formula	symmetry	system	method	remark	result
In8Sn3	C2/m	(110) surface, 13.0 Å film	HISS	-	electron work function 4.05 eV
Cu2HgSiTe2S2	Fmm2	-	HSE06 hybrid DFT	-	average distance from S to its 4 nearest neighbors 2.419 Å
Co4Ni	#87	-	PET-OMat-S (machine-learned potential)	-	Hill-averaged shear modulus GH 94.65 GPa; E_VRH 239.4 GPa; elastic tensor component C11 275.0 GPa; elastic tensor component C12 105.0 GPa; elastic tensor component C13 131.0 GPa; elastic tensor component C33 240.6 GPa
PdSe	P42/mmc	(101) surface, 12.7 Å film	HSE06 hybrid DFT	-	ionization potential 5.65 eV
HfRh2Co	#123	neutral Hf on the Co site, 32-atom simulation cell	rMS-RPBEl	-	density of states within about 0.4 eV of the Fermi energy 0.671 states/eV per atom; spin polarization P close to the Fermi level -33.23 %; M_tot per cell 14.45 μB; maximum spin magnetic moment on a single atom 1.943 μB
Ti4SnTe8	#166	neutral interstitial N atom, 26-atom simulation cell	HSE06 hybrid DFT	doubtful	M_tot per cell 1 μB
Ta3Cu2	#139	-	DFT (PBEsol)	-	density of states within about 0.4 eV of the Fermi energy 0.555 states/eV per atom; Hill-averaged shear modulus GH 72.26 GPa; E_VRH 193.2 GPa; elastic tensor component C11 256.8 GPa; elastic tensor component C12 183.1 GPa; elastic tensor component C13 149.2 GPa
Pd3Se2(100) surface	#63	film thickness 7.1 Å	HSE06 hybrid DFT	doubtful	density of states within about 0.2 eV of the Fermi energy 0.393 states/eV per atom
Ti6C5O(010) surface	#12	film thickness 4.5 Å	r2SCAN meta-GGA	-	calculated E_gap 0.00 eV
La3AgO6	#10	Ra replacing La (6-fold site), substitution level 1/12	DFT (PBEsol)	-	substitution energy E_sub 4.87 eV
Ti6In2N	#123	-	DFT (PBEsol)	-	density of states within about 0.4 eV of the Fermi energy 1.149 states/eV per atom
Sc6Sn2O	#164	-	MACE-MPA-0 (machine-learned potential)	-	E_f -1.09 eV per atom
K2PtCl6-type potassium hexachlorotitanate(111) surface	-	film thickness 11.2 Å	HSE06 hybrid DFT	-	ionization potential 7.72 eV
MnCrAlO4 spinel	#74	-	r2SCAN meta-GGA	-	a 5.779 Å; lattice constant b 5.957 Å; unit cell dimension c 8.304 Å
Na2LiNb3Rh3In3	#44	-	r2SCAN meta-GGA	doubtful	hole eff. mass (directional harmonic avg.) 0.351 mₑ
Ba4ZnAl	#123	neutral Al on the Zn site, 24-atom simulation cell	TM	-	density of states within about 0.4 eV of the Fermi energy 0.965 states/eV per atom